{"compound": "AuNi7", "space_group": "No. 225", "method": "HSE06", "remark": "doubtful: the cells may be in different spin or electronic states, so their differences needn't come from the stated change", "ΔEf [eV per atom]": -0.10}
{"compound": "Al2PtIr", "space_group": "No. 65", "method": "r2SCAN+SOC", "ΔEf [eV per atom]": -0.98}
{"compound": "RuMoTi", "space_group": "No. 129", "method": "HSE06", "ΔEf [eV per atom]": -0.32}
{"compound": "TiTaGeSi3", "space_group": "No. 5", "method": "HSE06", "ΔEf [eV per atom]": -0.49}